Computed values

compound  space group  system  functional  result
SnCdS2  -  nanosheet, with the lattice vectors of SnCdSe2  DFT (PBEsol)  me* 0.38 m₀
3R-tantalum disulfide  -  -  DFT (PBE)  average DOS within approximately ±0.2 eV of the Fermi level 0.733 states/eV per atom; Fermi-surface average of vF 2.770 10⁵ m/s
NiCuGe2  Pnnm  -  DFT (PBEsol)  computed bandgap 0.00 eV
In2MnFeO6  P-6m2  +3% equibiaxial strain in (0001), other strain components zero  DFT (PBEsol)  mean NN distance 2.026 Å; shortest Mn nearest-neighbour distance 1.910 Å; first-shell Mn bond distance (max.) 1.992 Å
MgSnO2  P21/m  +1% uniaxial strain along [010]  LAK  directionally averaged hole effective mass (harmonic mean) 1.549 m₀
ScB7N8  Cm  ε_[010] = +2%, uniaxial  PBE+D3(BJ)  length of lattice vector a 14.61 Å; unit-cell parameter b 2.621 Å; c-axis length 8.626 Å; ρ 2.535 g/cm³; mean NN distance 1.482 Å; shortest B nearest-neighbour distance 1.389 Å
Cs2MoNaF6  Fm-3m  -  PW91  magnetic moment per atom 0.30 μB/atom
CeB3C3  R3m  -3% equibiaxial strain in (0001)  CHGNet 0.3.0 (machine-learned potential)  strain-induced change in total energy 4.697 meV/atom; half-trace of the in-plane stress tensor (compression negative) -2.465 GPa
SnGeO4  P21/c  +3% equibiaxial strain in (001), other strain components zero  MACE-MPA-0 (machine-learned potential)  strain-induced change in total energy 23.13 meV/atom; half-trace of the in-plane stress tensor (compression negative) 10.18 GPa
LiSbO2  P3m1  at p = 2 GPa  PBE+D3(BJ)  cell volume per atom 14.3 Å^3/atom
ZrTiVN  P-6m2  -1% equibiaxial strain in (0001)  DFT (PBEsol)  strain perpendicular to the (0001) plane 0.644 %
MgGaAlO4  Imma  -2.4% uniaxial strain along [100]  DFT (PBEsol)  me* 0.33 m₀